Simulation summary

When the (10-10) surface of wurtzite ZnSe (P63mc) (6.9 Å film) is calculated with HSE06@PBE, the calculated lowest direct band-gap energy E$_{dir}$ is 2.861 eV. As measured, bulk ZnSe (wurtzite, P63mc) has a band gap of 2.8 eV.